Simulation summary

ruthenium aluminide (Pm$\bar{3}$m, No. 221), free-standing 1.12 nm thick (111) film, 13 atomic layers, both faces Al-terminated, with 6.5 F atoms/nm² adsorbed in an ordered layer on the top face / RPBE on rescaled r²SCAN geometries (remark: not checked against measurements) / adsorption energy per F atom (against ½ F2, negative if bound, without zero-point energy) -3.83 eV